Calculations on CH3CH(CH3)OH* dissociation to CH3CH(CH3)O* and H* on the Ru(0001) surface at a Cp precoverage of 1.9 nm⁻² (1.59 nm² surface supercell) with harmonic transition-state theory on r2SCAN+rVV10//rev-vdW-DF2 (remark: the same calculation in rev-vdW-DF2 missed its lab check on clean surfaces' barriers; any barrier to entering the layer is left out; may be too fast, as any rise to the separated fragments isn't counted) yield a log10 γ (reaction probability per gas-phase collision with the surface, no blocking by the layer, 300 °C) of -0.3. Calculations on the reaction CH3CH(CH3)OH* → CH3CH(CH3)O* + H* on Mo(110) precovered with 1.8 CH2CHCHCH2 per nm² (1.12 nm² cell) with harmonic transition-state theory on r2SCAN+rVV10//rev-vdW-DF2 (remark: the same calculation in rev-vdW-DF2 missed its lab check on clean surfaces' barriers; the layer has a lower arrangement that the search missed; any barrier to entering the layer is left out; may be too fast, as any rise to the separated fragments isn't counted) yield a log10 γ (reaction probability per gas-phase collision with the surface, no blocking by the layer, 300 °C) of 0.0. With harmonic transition-state theory on RPBE//rev-vdW-DF2, we obtain for the bond-breaking step RhCl(PF3)2* → Rh(PF3)2* + Cl* on chlorine-precovered rhodium (211), 5.6 Cl nm⁻² (1.78 nm² surface supercell) (remark: the saddle has no imaginary mode on a rigid slab; may be too fast, as any rise to the separated fragments isn't counted) a log10 γ (reaction probability per gas-phase collision with the surface, no blocking by the layer, 300 °C) of -5.7. With harmonic transition-state theory on r2SCAN+rVV10//rev-vdW-DF2, we obtain for the reaction Ir(CH2CHCHCH2)(Cp)* → Ir(cyclo[CCHCHCHCH])(CH2CHCHCH2)* + H* on Ir(211) precovered with 7.7 NH per nm² (1.82 nm² surface supercell) (remark: the same calculation in rev-vdW-DF2 missed its lab check on clean surfaces' barriers; any barrier to entering the layer is left out; may be too fast, as any rise to the separated fragments isn't counted) a log10 γ (reaction probability per gas-phase collision with the surface, no blocking by the layer, 300 °C) of 0.0. With harmonic transition-state theory on optB88-vdW//rev-vdW-DF2, we obtain for the reaction RuCl2(CO)3* → RuCl2(CO)2* + CO* on Al-terminated RuAl(100) precovered with 13.0 H per nm² (1.07 nm² cell) (remark: the same calculation in rev-vdW-DF2 missed its lab check on clean surfaces' barriers; the barrier may be too high, as the path starts above the reactants' lowest state; the layer rearranges into a higher form than its reference, and a lower one may exist; any barrier to entering the layer is left out; may be too fast, as any rise to the separated fragments isn't counted) a log10 γ (reaction probability per gas-phase collision with the surface, no blocking by the layer, 300 °C) of 0.0. With harmonic transition-state theory on r2SCAN+rVV10//rev-vdW-DF2, we obtain for the formation of Cl* and H* from HCl* on Si-terminated tetragonal WSi2(112) precovered with 12.1 × 10¹⁴ F atoms/cm² (1.24 nm² surface supercell) (remark: the same calculation in rev-vdW-DF2 missed its lab check on clean surfaces' barriers; the layer has a lower arrangement that the search missed; the surface itself rearranges; the layer rearranges into a higher form than its reference, and a lower one may exist; the search may have missed a lower arrangement of the layer; may include a further rebuilding of the surface; the saddle is mainly another motion than the bond's breaking) a log10 γ (reaction probability per gas-phase collision with the surface, no blocking by the layer, 300 °C) of -7.9.